Within r2SCAN on r2SCAN+rVV10 geometries, a surface O atom (bonded to H and 2 Zr; 0.1 Å above the adsorbate-free surface's top heavy atom) beside reacted H2S (split into SH (on Zr) and H (on O)) on clean (-111)-oriented monoclinic ZrO<sub>2</sub> surface (coverage 0.75 per nm²) (remark: other products may be lower) is found to have a Bader charge of O (ground state) of -1.33 e and a Bader charge of O (with the core hole, counting its charge) of -0.84 e.
Within hybrid DFT (HSE06), N-decorated O vacancy near the interface of amorphous Al<sub>2</sub>O<sub>3</sub> on amorphous InGaZn<sub>4</sub>O<sub>7</sub> (6.4 Å into the amorphous InGaZn4O7 from interface 1) (remark: one site in one model; a metastable level; the glass itself may hold the carrier; this method missed its lab check) is found to have a transition level above valence band of amorphous InGaZn4O7 (0/-1) of 0.92 eV.
Within optB88-vdW//rev-vdW-DF2, HCHO* -> HCO* + H* on PtSi(011) with Si termination, in the b < a < c setting (remark: the same calculation in rev-vdW-DF2 missed its lab check) is found to have an activation barrier from the adsorbed reactant of 1.51 eV and an energy of the transition state relative to the gas-phase reactant of -0.51 eV.
A complex of a N vacancy and C incorporated on the N sublattice (V<sub>N</sub>–C<sub>N</sub>) in rock-salt TiN (in the lowest form on its migration path) was studied in DFT (r2SCAN) (remark: a rival form or path lies close; not checked against measurements), where its lowest principal value of the elastic dipole (positive if it expands the crystal) equals 1.3 eV, its middle principal value of the elastic dipole (positive if it expands the crystal) equals 1.5 eV and its highest principal value of the elastic dipole (positive if it expands the crystal) equals 1.5 eV.
An O atom (bonded to 3 Ga; 3.57 Å from the defect) at interstitial H (charge -1; as a hydroxyl; nearest metals Ga at 2.0 Å, Ga at 2.5 Å, Ga at 2.5 Å, Ga at 3.1 Å and Ga at 3.7 Å) in amorphous Ga2O3 was studied in DFT (r2SCAN) (remark: such values missed their lab check; a learned potential made the glass; metals trap two of the electrons, and in HSE06 such forms are almost never as stable as charge +1), where its quadrupole coupling C_Q of ¹⁷O equals 4.46 MHz and its field-gradient asymmetry η equals 0.77.
Cu on Si's site in 4H-SiC (P63mc) (4H polytype, charge 0, spin 3/2, on the hexagonal site of Si, about C3v symmetry, nucleus: Cu with 4 C at 2.01 to 2.02 Å, part of the defect and with the most spin) was studied in DD-PBE0 on HSE06 geometries, where its net spin on the atom (in its Voronoi cell) equals 0.680 electrons.
An O atom (bonded to 2 In, 1 Ga and 1 Zn; 3.52 Å from the defect) at an O vacancy (charge +2; the missing O was bonded to 2 In, 1 Ga and 1 Zn; nearest metals Zn at 1.9 Å, In at 2.3 Å, In at 2.5 Å, Ga at 2.5 Å and Ga at 3.6 Å) in amorphous oxide with a metal composition of In:Ga:Zn = 10:1:1 was studied in HSE06 on r2SCAN geometries (remark: such values missed their lab check; a learned potential made the glass), where its quadrupole coupling C_Q of ¹⁷O equals 2.99 MHz.
tetragonal CaZn<sub>2</sub>Al<sub>2</sub> (No. 139) (averaged over orientations, single crystal with fully diffuse surfaces) was studied in RPBE + a Boltzmann size-effect model (remark: not checked against measurements; its bulk resistivity comes from a calculation that missed its lab check), where its thin-film resistivity at 295 K (5 nm thick) equals 21.2 μΩ cm, its thin-film resistivity at 295 K (10 nm thick) equals 15.7 μΩ cm, its thin-film resistivity at 295 K (20 nm thick) equals 12.7 μΩ cm and its thin-film resistivity at 295 K (50 nm thick) equals 10.9 μΩ cm.
polar orthorhombic Hf<sub>0.5</sub>Zr<sub>0.5</sub>O<sub>2</sub> whose cation sites are 12.5% Al and 6.25% Ce, with 3.12% of the O sites vacant to compensate (stress-free, one quasi-random Hf13Zr13Al4Ce2O62 cell, single domain, axis 1 the long one and 3 along the polarization as counted from fluorite) was studied in r2SCAN+rVV10, where its clamped-ion piezoelectric constant e33 equals 0.50 C/m², its internal-strain part of the piezoelectric constant e33 equals -2.61 C/m² and its clamped-ion elastic constant C33 equals 429 GPa.
Within harmonic transition-state theory on optB88-vdW//rev-vdW-DF2, the surface reaction Al(CH<sub>3</sub>CH(CH<sub>2</sub>)CH<sub>3</sub>)3(ads) + TiCl<sub>4</sub>(ads) → Al(CH<sub>3</sub>CH(CH<sub>2</sub>)CH<sub>3</sub>)3Cl(ads) + TiCl<sub>3</sub>(ads) on Al-terminated Al<sub>3</sub>Ti(110) (remark: the same calculation in rev-vdW-DF2 missed its lab check on barriers; the saddle is only one stage's, and another may be higher; DFT didn't follow the whole path) is found to have a log10 of the forward rate constant in s⁻¹ (200 °C, per site at unit coverages) of 1.6, a log10 of the forward rate constant in s⁻¹ (300 °C, per site at unit coverages) of 3.7, a log10 of the forward rate constant in s⁻¹ (400 °C, per site at unit coverages) of 5.2 and a log10 of the backward rate constant in s⁻¹ (300 °C, per site at unit coverages) of 3.9.
Within DFT (r2SCAN), orthorhombic NiSi (No. 62) (MnP-type structure, axes b < a < c, in tension along [101], other stresses relaxed) is found to have a stiffness of the softest long-wavelength acoustic wave (at 3.8% tensile strain) of 9.7 GPa.
Within transition-state theory on ωB97M-V//r2SCAN+rVV10, the reaction PhCOOH → C7H5O2* + H* (PhCOOH = benzoic acid) on a-Si<sub>3</sub>N<sub>4</sub> with 4.3 NH<sub>2</sub>/nm² and 4.3 NH/nm² (1.16 nm² cell, gas at 10 Pa) (remark: r2SCAN+rVV10 missed its lab check on sticking probabilities; its edge-sharing tetrahedra may be unusually reactive; no saddle was found; one patch of a glass that a learned potential made; the product can fall back, so it assumes a further step that takes 1 s; the slab has a lower form) is found to have a log10 of the net rate per site in s⁻¹, ignoring competing reactions (150 °C) of 1.2, a log10 of the net rate per site in s⁻¹, ignoring competing reactions (250 °C) of -1.8, a log10 of the net rate per site in s⁻¹, ignoring competing reactions (350 °C) of -3.8 and a log10 of the net rate per site in s⁻¹, ignoring competing reactions (450 °C) of -5.2.
Within B2GP-PLYP-D3(BJ)//ωB97X-D3(BJ), the gas-phase dissociation Ti(NH2)2(NMe2)2 → Ti(NH2)2(NMe2) + NMe2 (remark: not checked against measurements) is found to have a bond dissociation energy at 0 K of 3.44 eV.
the Σ9 (221)[1-10] symmetrical tilt grain boundary of face-centred cubic Cu was studied in DFT (PBEsol) (remark: not checked against measurements), where its work of separation equals 2.78 J/m².
Within harmonic transition-state theory on r2SCAN+rVV10//rev-vdW-DF2, the reaction H2O* + O* → 2 OH* on Mo/Si-terminated tetragonal MoSi2(110) (remark: the same calculation in rev-vdW-DF2 missed its lab check on barriers) is found to have a log10 of the backward rate constant in s⁻¹ (300 °C, per site at unit coverages) of 11.5.
Within ωB97X-D3(BJ), gaseous OsS2⁺ (doublet, cation of: osmium disulfide) is found to have a zero-point energy of 0.089 eV.
Within PBEsol ΔSCF on r2SCAN geometries, Sn incorporated on the Ga sublattice (Sn<sub>Ga</sub>) in wurtzite GaN (No. 186) (charge +1, atom: Ga with 4 N at 1.93 to 1.97 Å, 3.2 Å from the defect) (remark: such values missed their lab check, which had only other elements) is found to have a core-level Ga 2p binding-energy shift (relative to the perfect crystal) of 0.44 eV.
The etch step (*Si)2(*SiCl)Si• + F2(g) → (*Si)2(*SiCl)SiF + F(g) (the dangling bond taking F from F2) on Cl-terminated Si(100)-(2×1), one Cl per dimer atom (1.18 nm² cell) was studied in HSE06-D3(BJ)//r2SCAN+rVV10 (remark: this method missed its lab check on barriers; its electronic state is in doubt; no saddle was found; other bonds change too; semilocal DFT tends to lower or remove radicals' barriers), where its overall barrier (largest rise from any state to a later one, desorption included) equals 3.32 eV.
Within PBEsol (partly with r2SCAN force constants) + T-matrix and Boltzmann transport, Si incorporated on the Hf sublattice (Si<sub>Hf</sub>) in monoclinic HfO<sub>2</sub> (No. 14) (charge -2, no free-carrier scattering, 1e20 defects/cm³) (remark: the same calculation in r2SCAN missed its lab check on dopants that give free carriers; the defect's scattering is probably a little low; the host's anharmonic force constants fit less well than usual) is found to have a mean phonon-defect scattering rate (1.5 THz) of 5.0 ns⁻¹, a mean phonon-defect scattering rate (2 THz) of 17 ns⁻¹, a mean phonon-defect scattering rate (3 THz) of 48 ns⁻¹, a mean phonon-defect scattering rate (4 THz) of 73 ns⁻¹, a mean phonon-defect scattering rate (6 THz) of 91 ns⁻¹ and a mean phonon-defect scattering rate (8 THz) of 110 ns⁻¹.
aqueous [Zn(C2H2N3)(H2O)5]⁺ (octahedral, singlet, ligand bound by 1 ring N; ligand, in any protonation state: 1,2,3-triazole) was studied in ωB97M-V/SMD//B3LYP-D4 with no outer waters, where its intrinsic atomic orbital charge on Zn equals 1.56 e, its intrinsic atomic orbital charge on the 1,2,3-triazole ligand equals -0.77 e, its mean intrinsic atomic orbital charge per water ligand equals 0.04 e and its intrinsic atomic orbital charge on the most positive H equals 0.437 e.
Within ωB97M-V/SMD//B3LYP-D4 with no outer waters, the uncharged aqueous species [MoO<sub>2</sub>(H<sub>3</sub>SiO<sub>4</sub>)(OH)(H<sub>2</sub>O)<sub>2</sub>] (distorted octahedral, singlet, ligand bound by 1 O, protonated at O ×3; ligand, in any protonation state: silicate) is found to have an intrinsic atomic orbital charge on Mo of 1.89 e, an intrinsic atomic orbital charge on the H3SiO4 ligand of -0.42 e, a mean intrinsic atomic orbital charge per water ligand of 0.08 e, an intrinsic atomic orbital charge on the hydroxide ligand of -0.41 e, a mean intrinsic atomic orbital charge per oxo ligand of -0.61 e and an intrinsic atomic orbital charge on the most positive H of 0.433 e.
polar orthorhombic (Pca21) ZrO<sub>2</sub> with 6.25% Si on the cation sites, the dopants filling adjacent cation planes in turn, normal to the b axis (stress-free, Zr30Si2O64 cell) was studied in DFT (LDA) (remark: not checked against measurements), where its Hill bulk modulus equals 208 GPa and its Hill shear modulus equals 92 GPa.
the gas-phase dissociation ZnMeCl → ZnMe + Cl was studied in ωB97M-V//ωB97X-D3(BJ) (remark: not checked against measurements), where its bond dissociation energy at 0 K equals 4.70 eV.
H bound to the Zr vacancy in cubic ZrC (No. 225) (H next to 5 Zr, host C displaced off the lattice sites, including the vacancy's formation, H taken from H2 gas, removed Zr referred to the pure element) was studied in RPBE on rescaled r2SCAN geometries (remark: not checked against measurements), where its solution energy (without zero-point energy) equals 6.18 eV and its solution energy (with zero-point energy from r2SCAN) equals 6.20 eV.
Within PBEsol ΔSCF on HSE06 geometries, an O atom (bonded to 3 Si at 1.80 to 1.86 Å; 4.7 Å from the defect's centre; 4.7 Å into the amorphous SiO2 from the interface) at an O vacancy (charge +2; 4.6 Å into the amorphous SiO2 from the interface) in a stack of orthorhombic Hf<sub>0.5</sub>Zr<sub>0.5</sub>O<sub>2</sub>(100)/amorphous SiO<sub>2</sub> stack (remark: atoms' shifts narrowly missed their lab check; one small model of the interface; the alloy is an ordered stand-in; atoms move off their sites; includes this model's interface dipole; not converged with the cell's size) is found to have a core-level O 1s binding-energy shift (relative to the mean line inside the orthorhombic Hf0.5Zr0.5O2 without the defect) of 4.24 eV and an initial-state part of the O 1s shift (relative to the mean line inside the orthorhombic Hf0.5Zr0.5O2 without the defect) of 3.14 eV.
Within CCSD(T) with measured sublimation enthalpies, the reaction MoF6(g) + 3 chd(g) → Mo(s) + 3 C6H6(g) + 6 HF(g) (chd: 1,3-cyclohexadiene) is found to have a reaction enthalpy at 298 K of -1.73 eV.
gaseous S(OH)(OiPr) (name: hydroxo(isopropoxo)sulfur) was studied in binary-encounter-Bethe (BEB) theory on Hartree-Fock orbitals with an ωB97M-V threshold (remark: not checked against measurements), where its electron-impact ionization rate coefficient (Maxwellian electrons, kT = 2 eV) equals 3.4e-16 m³/s, its electron-impact ionization rate coefficient (Maxwellian electrons, kT = 3 eV) equals 2.5e-15 m³/s, its electron-impact ionization rate coefficient (Maxwellian electrons, kT = 5 eV) equals 1.6e-14 m³/s and its electron-impact ionization rate coefficient (Maxwellian electrons, kT = 10 eV) equals 8.7e-14 m³/s.
Within DFT (r2SCAN), the O_3≡Ge• center near the Ge(001)/nitrided GeO<sub>2</sub> interface (5.1 Å into the amorphous GeO2 from interface 1) (remark: one site in one model; shallow levels aren't counted; the defect moves or rebonds away from this site) is found to have a stable charge with the Fermi level at the VBM of Ge of 1 e and a stable charge with the Fermi level at the CBM of Ge of -1 e.
Within HSE06 on r2SCAN geometries, an O vacancy holding one H (charge 0; as H on metal; the missing O was bonded to 3 In and 1 Ga; nearest metals In at 1.6 Å, Ga at 2.2 Å, In at 2.3 Å, In at 3.3 Å and Ga at 3.6 Å) in indium gallium oxide (amorphous, 1 In per 1 Ga) (remark: not checked against measurements; a learned potential made the glass; this form is never the stable one in HSE06) is found to have a standard deviation of the whole ESR pattern from In, Ga and H hyperfine splittings of 358.3 mT, a standard deviation of the whole ESR pattern from In, Ga and H hyperfine splittings (without the nucleus that adds most) of 79.9 mT and a participation ratio of the spin (as a share of a cell of about 180 atoms) of 0.035.
Within B2GP-PLYP-D3(BJ)//ωB97X-D3(BJ), the gas-phase dissociative electron attachment e⁻ + Ga(OiPr) → Ga + OiPr⁻ (remark: not checked against measurements) is found to have a thermochemical threshold energy at 0 K of 2.48 eV.
The reaction HfCl4 → HfCl3* + Cl* on disordered RuO2 layer on Ru(0001), with 3.8 OH per nm² (a model of ruthenium's native oxide) (1.57 nm² cell) was studied in rev-vdW-DF2//r2SCAN+rVV10 (remark: not checked against measurements; a structure isn't fully relaxed; its electronic state is in doubt; one patch of a glass that a learned potential made), where its reaction energy (from the separated reactants to the adsorbed products) equals -2.10 eV.
Within DD-RSH-CAM, Sb on Se's site in zinc-blende ZnSe (F-43m) is found to have a distance from the Sb atom to its nearest neighbour, Zn (charge +3) of 2.70 Å, a displacement of the Sb atom from the lattice site (charge +3) of 1.28 Å, a distance from the Sb atom to its nearest neighbour, Zn (charge +1) of 2.62 Å, a displacement of the Sb atom from the lattice site (charge +1) of 0.07 Å, a distance from the Sb atom to its nearest neighbour, Zn (charge 0) of 2.55 Å and a displacement of the Sb atom from the lattice site (charge 0) of 0.05 Å.